With r2SCAN+rVV10, we obtain for antipolar orthorhombic (Pbca) ZrO2 with Sc on 6.25% of the cation sites and compensating vacancies on 1.56% of the O sites (clamped to the polar phase's (001) plane at +1% biaxial strain, in its own lowest orientation, one quasi-random Zr30Sc2O63 cell) an effective coordination number of Sc of 6.3, a mean bond length of Sc of 2.151 Å, an effective coordination number of Zr of 6.7, a mean bond length of Zr of 2.151 Å, an effective coordination number of O of 3.4 and a mean bond length of O of 2.149 Å.

Calculations on scandium and chlorine co-doped monoclinic ZrO2 (P21/c) with cation-site and anion-site dopant fractions of 3.12% and 1.56% respectively (zero pressure, one Zr31ScO63Cl SQS) with r2SCAN+rVV10 yield an effective coordination number of Sc of 6.5, a mean bond length of Sc of 2.162 Å, an effective coordination number of Zr of 6.7, a mean bond length of Zr of 2.145 Å, an effective coordination number of O of 3.4 and a mean bond length of O of 2.144 Å.

Calculations on ZrO2 + 12.5 at.% Sc + 12.5 at.% Nb (cation basis), orthorhombic Pbca, antipolar (zero pressure, one Zr24Sc4Nb4O64 SQS) with r2SCAN+rVV10 yield an effective coordination number of Sc of 6.8, a mean bond length of Sc of 2.162 Å, an effective coordination number of Zr of 6.8, a mean bond length of Zr of 2.144 Å, an effective coordination number of Nb of 6.6 and a mean bond length of Nb of 2.047 Å.

With r2SCAN+rVV10, we obtain for rutile-structured TiO2 with 2 scandium substituted for titanium and 1 missing oxygen atom per 8 formula units (most energetically favorable configuration examined, (101) film epitaxially constrained to the MoO2 lattice, symmetry P1) (remark: not checked against measurements) an effective coordination number of Sc of 5.9, a largest displacement of Sc from its ideal site of 0.13 Å and a largest displacement of O from its ideal site of 0.19 Å.